Calculations on the recoil ejection of Ga from the surface of GaN(0001) with 75% of a monolayer of F, counted per top Ga atom (0 K, 1.05 nm² cell, one trajectory: Ga kicked outward along the normal with 15.05 eV, 3 Ga-N and 2 Ga-F bonds to the surface, 1.78 Å below the topmost atom) with r2SCAN molecular dynamics yield a spin moment inside the atomic spheres of the gallium at 71.83 fs of 0.00 μ_B, a spin moment inside the atomic spheres of the gallium at 82.99 fs of 0.00 μ_B, a spin moment inside the atomic spheres of the gallium at 97.5 fs of 0.00 μ_B, a spin moment inside the atomic spheres of the gallium at 113.29 fs of 0.09 μ_B and a spin moment inside the atomic spheres of the gallium at 126.86 fs of 0.10 μ_B.